Crystal, System, Method, Remark, Result
As₂Se₃ glass, "reaction As-Se + H2 → As-H + H-Se of one molecule with one As-Se bond, at one 2.52 Å bond picked for a low product, with the attacked As bonded to 3 Se, and the leaving Se to 2 As at an angle of 87° to the bond", r²SCAN+rVV10, this method missed its lab check on reaction energies; a learned potential made the glass, Gibbs free energy of reaction at 25 °C with each gas at 1 bar 0.56 eV; Gibbs free energy of reaction at 400 °C with each gas at 1 bar 1.02 eV; Gibbs free energy of reaction at 900 °C with each gas at 1 bar 1.63 eV
GeSe glass, "reaction Ge-Ge + HF → Ge-F + H-Ge of one molecule with one Ge-Ge bond, at one 2.53 Å bond picked as typical, with the attacked Ge bonded to 2 Se and 2 Ge, and the leaving Ge to 2 Se and 2 Ge at angles of 95°, 108° and 139° to the bond", r²SCAN+rVV10, this method missed its lab check on reaction energies; a learned potential made the glass; other bonds change too, Gibbs free energy of reaction at 25 °C with each gas at 1 bar 0.64 eV; Gibbs free energy of reaction at 400 °C with each gas at 1 bar 1.15 eV; Gibbs free energy of reaction at 900 °C with each gas at 1 bar 1.80 eV
"boron-doped amorphous silica (4 B per 15 Si, Si₃₀B₈O₇₂ supercell)", "reaction Si-O + HCl → Si-Cl + H-O of one molecule with one Si-O bond, at one 1.62 Å bond picked for a low transition state, with the attacked Si bonded to 4 O, and the leaving O to 1 B and 1 Si at an angle of 136° to the bond", r²SCAN+rVV10, this method missed its lab check on reaction energies; the glass is a bond-switching model, Gibbs free energy of reaction at 25 °C with each gas at 1 bar 0.63 eV; Gibbs free energy of reaction at 400 °C with each gas at 1 bar 1.21 eV; Gibbs free energy of reaction at 900 °C with each gas at 1 bar 1.94 eV
hydrogen-free silicon oxycarbide glass with 9 atomic percent carbon (simulated as Si₄₂C₁₀O₆₄), "reaction Si-C + HCl → Si-Cl + H-C of one molecule with one Si-C bond, at one 1.89 Å bond picked as typical, with the attacked Si bonded to 2 O and 2 C, and the leaving C to 4 Si at angles of 84°, 103° and 112° to the bond", r²SCAN+rVV10, this method missed its lab check on reaction energies; the glass is a bond-switching model; other bonds change too, Gibbs free energy of reaction at 25 °C with each gas at 1 bar 2.55 eV; Gibbs free energy of reaction at 400 °C with each gas at 1 bar 3.20 eV; Gibbs free energy of reaction at 900 °C with each gas at 1 bar 4.04 eV
amorphous Y2O3, "reaction Y-O + NH3 → Y-NH2 + H-O of one molecule with one Y-O bond, at one 2.44 Å bond picked as typical, with the attacked Y bonded to 6 O, and the leaving O to 4 Y at angles of 100°, 106° and 142° to the bond", r²SCAN+rVV10, this method missed its lab check on reaction energies; a learned potential made the glass; other bonds change too; the search is unsure in glasses with a metal; the attacked bond doesn't fully break; counted from a lower form of the glass, Gibbs free energy of reaction at 25 °C with each gas at 1 bar 1.00 eV; Gibbs free energy of reaction at 400 °C with each gas at 1 bar 1.64 eV; Gibbs free energy of reaction at 900 °C with each gas at 1 bar 2.46 eV
amorphous Si₄₀O₄₀N₁₈C₁₀H₁₄ cell representing SiOCN with 11 at.% H, "reaction Si-O + CH3OH → Si-OCH3 + H-O of one molecule with one Si-O bond, at one 1.63 Å bond picked for a low transition state, with the attacked Si bonded to 4 O, and the leaving O to 2 Si at an angle of 156° to the bond", r²SCAN+rVV10, this method missed its lab check on reaction energies; the glass is a bond-switching model, Gibbs free energy of reaction at 25 °C with each gas at 1 bar -0.27 eV; Gibbs free energy of reaction at 400 °C with each gas at 1 bar 0.43 eV; Gibbs free energy of reaction at 900 °C with each gas at 1 bar 1.30 eV
"borophosphosilicate glass (Si₂₈B₆P₄O₇₅, B:P:Si = 3:2:14)", "reaction P-O + HCl → P-Cl + H-O of one molecule with one P-O bond, at one 1.58 Å bond picked for a low product, with the attacked P bonded to 4 O, and the leaving O to 1 P and 1 Si at an angle of 122° to the bond", r²SCAN+rVV10, this method missed its lab check on reaction energies; the glass is a bond-switching model; other bonds change too; the molecule splits at another bond first, Gibbs free energy of reaction at 25 °C with each gas at 1 bar 0.43 eV; Gibbs free energy of reaction at 400 °C with each gas at 1 bar 1.01 eV; Gibbs free energy of reaction at 900 °C with each gas at 1 bar 1.74 eV
CaMgSi₂O₆ glass, "reaction Ca-O + H2 → Ca-H + H-O of one molecule with one Ca-O bond, at one 2.47 Å bond picked as typical, with the attacked Ca bonded to 5 O, and the leaving O to 1 Si, 2 Mg and 1 Ca at angles of 92°, 97° and 117° to the bond", r²SCAN+rVV10, this method missed its lab check on reaction energies; a learned potential made the glass; other bonds change too; the search is unsure in glasses with a metal; includes a lasting rearrangement of the glass, Gibbs free energy of reaction at 25 °C with each gas at 1 bar 2.78 eV; Gibbs free energy of reaction at 400 °C with each gas at 1 bar 3.26 eV; Gibbs free energy of reaction at 900 °C with each gas at 1 bar 3.91 eV
"SiOₓ glass (x = 1.75, simulated as Si₄₀O₇₀)", "reaction Si-Si + H2 → Si-H + H-Si of one molecule with one Si-Si bond, at one 2.33 Å bond picked for a low transition state and as typical, with the attacked Si bonded to 3 O and 1 Si, and the leaving Si to 2 O and 2 Si at angles of 103°, 113° and 114° to the bond", r²SCAN+rVV10, this method missed its lab check on reaction energies; the glass is a bond-switching model, Gibbs free energy of reaction at 25 °C with each gas at 1 bar 1.00 eV; Gibbs free energy of reaction at 400 °C with each gas at 1 bar 1.51 eV; Gibbs free energy of reaction at 900 °C with each gas at 1 bar 2.21 eV
TeO₂ glass, "reaction Te-O + NH3 → Te-NH2 + H-O of one molecule with one Te-O bond, at one 1.99 Å bond picked as typical, with the attacked Te bonded to 4 O, and the leaving O to 2 Te at an angle of 126° to the bond", r²SCAN+rVV10, this method missed its lab check on reaction energies; a learned potential made the glass; other bonds change too, Gibbs free energy of reaction at 25 °C with each gas at 1 bar 1.45 eV; Gibbs free energy of reaction at 400 °C with each gas at 1 bar 2.10 eV; Gibbs free energy of reaction at 900 °C with each gas at 1 bar 2.91 eV
Si₄₀C₄₄H₆₀ model of a-SiC:H at 42 at% H, "reaction Si-CH3 + H2S → Si-SH + CH4 of one molecule with one Si-CH3 bond, at one 1.87 Å bond picked for a low transition state, with the attacked Si bonded to 1 H and 3 C, and the leaving C to 3 H and 1 Si at angles of 107°, 112° and 114° to the bond", r²SCAN+rVV10, this method missed its lab check on reaction energies; the glass is a bond-switching model, "ΔG_rxn (25 °C, gas-phase byproduct, each gas at 1 bar) -0.70 eV; ΔG_rxn (400 °C, gas-phase byproduct, each gas at 1 bar) -0.64 eV; ΔG_rxn (900 °C, gas-phase byproduct, each gas at 1 bar) -0.55 eV"
TiO₂ glass, "reaction Ti-O + CH3OH → Ti-OCH3 + H-O of one molecule with one Ti-O bond, at one 2.08 Å bond picked for a low transition state, with the attacked Ti bonded to 5 O, and the leaving O to 2 Ti at an angle of 143° to the bond", r²SCAN+rVV10, this method missed its lab check on reaction energies; a learned potential made the glass; other bonds change too; the search is unsure in glasses with a metal; the attacked bond doesn't fully break, Gibbs free energy of reaction at 25 °C with each gas at 1 bar 0.44 eV; Gibbs free energy of reaction at 400 °C with each gas at 1 bar 1.18 eV; Gibbs free energy of reaction at 900 °C with each gas at 1 bar 2.12 eV